MoO2(acac)2 adsorbed on Mo(110) precovered with 9.1 CO per nm², 1.75 nm² cell, acac: acetylacetonate
functional: RPBE//rev-vdW-DF2
remark: the same calculation in rev-vdW-DF2 missed its lab check on clean surfaces; an adsorbed state may be short-lived
change in adsorption energy from the clean surface (positive if weaker): 3.18 eV

CHOH/Ru(10-15) with 1.8 EtCp nm⁻² preadsorbed, surface cell area 1.69 nm²
functional: rev-vdW-DF2
remark: this method missed its lab check on clean surfaces; the clean surface's cell may differ in width
change in adsorption energy from the clean surface (positive if weaker): -0.05 eV

O2 on the (111) surface of rhodium precovered with 3.0 PF3 species per nm², surface cell area 1.01 nm²
functional: optB88-vdW//rev-vdW-DF2
remark: the same calculation in rev-vdW-DF2 missed its lab check on clean surfaces; an adsorbed state may be short-lived
change in adsorption energy from the clean surface (positive if weaker): -0.01 eV